monoclinic Sr2MnWO6 (P2_1/c) by r²SCAN+U => mean on-site interatomic force constant (IFC) for Sr 105 N/m, mean on-site interatomic force constant (IFC) for Mn 142 N/m, mean on-site interatomic force constant (IFC) for W 609 N/m, mean on-site interatomic force constant (IFC) for O 191 N/m
rhombohedral K2Sm2IrO7 (R-3c) by DFT (r2SCAN) => mean on-site interatomic force constant (IFC) for K 58 N/m, mean on-site interatomic force constant (IFC) for Sm 200 N/m, mean on-site interatomic force constant (IFC) for Ir 735 N/m, mean on-site interatomic force constant (IFC) for O 181 N/m
HP-LaPdSn by DFT (r2SCAN) => mean on-site interatomic force constant (IFC) for La 93 N/m, mean on-site interatomic force constant (IFC) for Pd 61 N/m, mean on-site interatomic force constant (IFC) for Sn 98 N/m
t-zirconia by DFT (r2SCAN) => mean on-site interatomic force constant (IFC) for Zr 319 N/m, mean on-site interatomic force constant (IFC) for O 216 N/m
laurionite-type barium hydroxide iodide by r²SCAN+rVV10 => mean on-site interatomic force constant (IFC) for Ba 92 N/m, mean on-site interatomic force constant (IFC) for O 324 N/m, mean on-site interatomic force constant (IFC) for H 274 N/m, mean on-site interatomic force constant (IFC) for I 34 N/m
Ge2TeSe (Pm) by r²SCAN+rVV10 => mean on-site interatomic force constant (IFC) for Ge 67 N/m, mean on-site interatomic force constant (IFC) for Te 80 N/m, mean on-site interatomic force constant (IFC) for Se 75 N/m
orthorhombic PbGaO(BO3) (Pnma) by DFT (r2SCAN) => mean on-site interatomic force constant (IFC) for Pb 144 N/m, mean on-site interatomic force constant (IFC) for Ga 284 N/m, mean on-site interatomic force constant (IFC) for B 604 N/m, mean on-site interatomic force constant (IFC) for O 302 N/m
Mn(H2PO2)2 (R-3) by DFT (r2SCAN) => mean on-site interatomic force constant (IFC) for Mn 139 N/m, mean on-site interatomic force constant (IFC) for H 148 N/m, mean on-site interatomic force constant (IFC) for P 907 N/m, mean on-site interatomic force constant (IFC) for O 336 N/m
tetragonal calcium copper oxychloride (I4/mmm) by DFT (r2SCAN) => mean on-site interatomic force constant (IFC) for Ca 86 N/m, mean on-site interatomic force constant (IFC) for Cu 252 N/m, mean on-site interatomic force constant (IFC) for O 160 N/m, mean on-site interatomic force constant (IFC) for Cl 54 N/m
cubic Mo4Ni2C (Fd-3m) by DFT (r2SCAN) => mean on-site interatomic force constant (IFC) for Mo 219 N/m, mean on-site interatomic force constant (IFC) for Ni 169 N/m, mean on-site interatomic force constant (IFC) for C 258 N/m
TiSi2O6 (C2/c) by DFT (r2SCAN) => mean on-site interatomic force constant (IFC) for Ti 418 N/m, mean on-site interatomic force constant (IFC) for Si 731 N/m, mean on-site interatomic force constant (IFC) for O 349 N/m
cubic lithium iodide (Fm-3m) by r²SCAN+rVV10 => mean on-site interatomic force constant (IFC) for Li 15 N/m, mean on-site interatomic force constant (IFC) for I 37 N/m
rhombohedral SrMn2(PO4)2 (R-3) by r²SCAN+U => mean on-site interatomic force constant (IFC) for Sr 57 N/m, mean on-site interatomic force constant (IFC) for Mn 144 N/m, mean on-site interatomic force constant (IFC) for P 993 N/m, mean on-site interatomic force constant (IFC) for O 318 N/m
monoclinic La5Sn2O12 (C2/m) by DFT (r2SCAN) => mean on-site interatomic force constant (IFC) for La 147 N/m, mean on-site interatomic force constant (IFC) for Sn 359 N/m, mean on-site interatomic force constant (IFC) for O 136 N/m
orthorhombic RuSbAs (Pmn2_1) by DFT (r2SCAN) => mean on-site interatomic force constant (IFC) for Ru 246 N/m, mean on-site interatomic force constant (IFC) for Sb 193 N/m, mean on-site interatomic force constant (IFC) for As 189 N/m
hexagonal Zr5Sn3P (P6_3/mcm) by DFT (r2SCAN) => mean on-site interatomic force constant (IFC) for Zr 151 N/m, mean on-site interatomic force constant (IFC) for Sn 142 N/m, mean on-site interatomic force constant (IFC) for P 174 N/m
2H-MoSeS (P63mc) by r²SCAN+rVV10 => mean on-site interatomic force constant (IFC) for Mo 383 N/m, mean on-site interatomic force constant (IFC) for Se 196 N/m, mean on-site interatomic force constant (IFC) for S 199 N/m
monoclinic Ba3Al10GeO20 (C2/m) by DFT (r2SCAN) => mean on-site interatomic force constant (IFC) for Ba 106 N/m, mean on-site interatomic force constant (IFC) for Al 425 N/m, mean on-site interatomic force constant (IFC) for Ge 487 N/m, mean on-site interatomic force constant (IFC) for O 278 N/m
tetragonal NdPd2Si2 (I4/mmm) by DFT (r2SCAN) => mean on-site interatomic force constant (IFC) for Nd 111 N/m, mean on-site interatomic force constant (IFC) for Pd 106 N/m, mean on-site interatomic force constant (IFC) for Si 141 N/m
omeiite (OsAs2) (Pnnm) by DFT (r2SCAN) => mean on-site interatomic force constant (IFC) for Os 315 N/m, mean on-site interatomic force constant (IFC) for As 233 N/m
orthorhombic cesium hypophosphite (Pnma) by DFT (r2SCAN) => mean on-site interatomic force constant (IFC) for Cs 33 N/m, mean on-site interatomic force constant (IFC) for H 137 N/m, mean on-site interatomic force constant (IFC) for P 916 N/m, mean on-site interatomic force constant (IFC) for O 328 N/m
orthorhombic AgBiZrS4 (Imma) by DFT (r2SCAN) => mean on-site interatomic force constant (IFC) for Ag 39 N/m, mean on-site interatomic force constant (IFC) for Bi 109 N/m, mean on-site interatomic force constant (IFC) for Zr 142 N/m, mean on-site interatomic force constant (IFC) for S 106 N/m
tetragonal Ba3Sc2O6 (I4/mmm) by DFT (r2SCAN) => mean on-site interatomic force constant (IFC) for Ba 106 N/m, mean on-site interatomic force constant (IFC) for Sc 290 N/m, mean on-site interatomic force constant (IFC) for O 129 N/m
tetragonal Sr4Ti3O10 (I4/mmm) by DFT (r2SCAN) => mean on-site interatomic force constant (IFC) for Sr 108 N/m, mean on-site interatomic force constant (IFC) for Ti 327 N/m, mean on-site interatomic force constant (IFC) for O 171 N/m